DFT results

Mo₂GaB (P6₃/mmc), (11-20) face, 7.7 Å slab / DFT (LDA) (remark: doubtful: it includes the strain energy of another functional's geometry) / surface energy σ 3.23 J/m²
ZrTi5C6 (C2/m), (010) surface, 4.6 Å film / HISS / theoretical bandgap energy 0.00 eV
In₅Ga₂Sb₇ (F222), Sn_In center (site 3 of 3), sublattice concentration 1/15 / DFT-PBEsol / density of states within about 0.4 eV of the Fermi energy 0.429 states/eV per atom
GeTe, Br_Te center (2-fold site) in a sheet, sublattice concentration 1/16 / vdW-DF3-opt2 (remark: doubtful: it includes the strain energy of another functional's geometry) / substitution energy E_sub -0.46 eV
MoO₃ (Pnna) / DFT-HSE06 / a-axis length 5.638 Å / length of lattice vector b 7.204 Å / lattice constant c 5.574 Å
Tl4Ga4S6TeSe (Cm) / DFT-PBEsol / ΔEf -0.33 eV per atom
CrNi5 (P-62m), (10-10) surface, 14.7 Å film / DFT-PBEsol / surface energy σ 2.83 J/m²
Cd₂Hg₂ZnSe₅ (I-4m2), (100) face, 6.4 Å slab / r2SCAN+rVV10 (remark: doubtful: it includes the strain energy of another functional's geometry) / surface energy σ 0.43 J/m²